Al2GdCeO6 in Pmc21
functional: DFT (PBE)
magnetic moment: 0.6 μB/atom

H6OSCl2 in Pm
functional: r²SCAN+D4
magnetic moment: 0.0 μB/atom

Ba2SiSe4 in P21/m
functional: DFT (PBE)
magnetic moment: 0.0 μB/atom

BeSrO2 in I-42d
functional: DFT (r2SCAN)
theoretical density: 4.75 g/cm³
ΔE vs. competing phases: 179 meV/atom
cohesive energy: 5.62 eV/atom

ε-iron(III) oxide-hydroxide
functional: DFT (HSE06)
HSE06 band gap before the G0W0 quasiparticle correction: 3.21 eV

PdK2Sb2 in Cmcm
functional: DFT (r2SCAN)
formation energy from the elements: -0.5 eV/atom

BeKAs in P63/mmc
functional: DFT (PBE)
formation energy from the elements: -0.4 eV/atom

CaSrBr4 in P2/c
functional: DD-r²SCANH with spin-orbit coupling
calculated VBM–CBM gap: 7.3 eV

RhCoFe2N in P4/mmm
functional: DFT (r2SCAN)
magnetic moment: 1.7 μB/atom

lithium trifluoroberyllate in P21/c
functional: r²SCAN0
magnetic moment: 0.0 μB/atom

U3CS2 in P-3m1
functional: r²SCAN, from the elastic constants
polycrystalline longitudinal sound velocity: 4.14 km/s
S-wave velocity VS of the polycrystalline aggregate: 2.34 km/s
elastic Debye temperature: 283 K

MnAuZn in Pnma
functional: DFT (r2SCAN)
cell volume per atom: 16 Å^3/atom

V2CrO4 in I41md
functional: DFT (r2SCAN)
maximum atomic magnetic moment μ_max: 2.37 μB
net magnetization: 0.00 T

AuCsO2 in Cmcm
functional: DFT (PBE)
theoretical density: 5.79 g/cm³
ΔE vs. competing phases: -160 meV/atom
cohesive energy: 3.32 eV/atom

LiCs3Si5 in Imm2, ISPIN = 1
functional: DFT (r2SCAN)
formation energy from the elements: -0.1 eV/atom

Cu8Hf8Sc3 in I4/mmm
functional: DFT (r2SCAN)
magnetic moment: 0.0 μB/atom

ReVF6 in P4/mmm
functional: r²SCAN+U
formation energy from the elements: -2.5 eV/atom

OsMn2Li3O6 in C2/m
functional: DFT (r2SCAN)
theoretical density: 5.99 g/cm³
ΔE vs. competing phases: 189 meV/atom
cohesive energy: 4.85 eV/atom
density of states at the Fermi level: 0.04 per eV per atom

HfBaSe3 in Cmc21
functional: r²SCAN+rVV10
remark: the crystal is unstable
reaction energy for release of solid selenium: 1.70 eV per Se atom

CaBaSb in I4/mmm, element: F
functional: r²SCAN+rVV10
average binding energy Eb of F in the voids of the host lattice: 6.08 eV/atom
volumetric swelling on fluorine uptake: -4.0 %
fluorine uptake in atoms per formula unit: 0.5
energy above the convex hull of competing phases when fully loaded with fluorine: 18 meV/atom
average binding energy Eb of the fluorine filling the structure: 6.08 eV

manganese metagermanate in Pmma
functional: a test of r²SCAN+U's magnetic order (no splitting calculated)
mean altermagnetic spin-splitting energy calculated with the HSE06 hybrid functional: 0.000 eV

caesium bismuth bromide in R3m
functional: r²SCAN+rVV10
magnetic moment: 0.0 μB/atom

Ca2MgWO6 in I4/m
functional: DFT (r2SCAN)
magnetic moment: 0.0 μB/atom

WRuKO6 in P4/nmm
functional: a learned potential, which relaxed it where DFT didn't
MLFF-relaxed volume: 13.10 Å^3/atom
energy of formation from structural optimisation using only a machine-learning force field: -1.646 eV/atom
MLIP E_hull (MLIP-relaxed structure): 150 meV/atom